DFT results

- TmCd3(110) surface (#63), terminated by Cd over Cd and Cd: r2SCAN work function 4.0 eV
- CaLaPtCu(100) surface (#38), terminated by a half layer of CaPt over LaCu: r2SCAN work function 2.8 eV